Calculated properties

| crystal | symmetry | functional | result |
|---|---|---|---|
| WAl14 | P42/mnm | r²SCAN | interband ε2 (3 eV) 21; interband ε2 (5 eV) 4.4 |
| Hf2Ni2Cu2InAl | #115 | r²SCAN | nearest neighbours (Hf–Ni) 2.62 Å; nearest neighbours (Ni–Al) 2.62 Å; nearest neighbours (Hf–Cu) 2.63 Å; nearest neighbours (Cu–In) 2.74 Å |
| SrCoZn3 | #221 | r²SCAN with spin–orbit coupling | orbital moments (spins along a, Co) 0.048 μB |
| Ba4SbPCl2 | #10 | r²SCAN+rVV10 | hole mass (along b) 0.45 m_e; hole mass (along [101]) 2.9 m_e |